DFT results

According to r2SCAN meta-GGA, the [1-10]-axis Σ11 (332) symmetric tilt CSL boundary with silver solute atoms in body-centred cubic molybdenum (substituting for Mo, 4.3 solute atoms per nm²) has a shortest Ag-Mo distance of 2.62 Å, a Bader charge of the Ag solute of -0.74 e and an expansion normal to the boundary, relative to the clean one of 0.07 Å.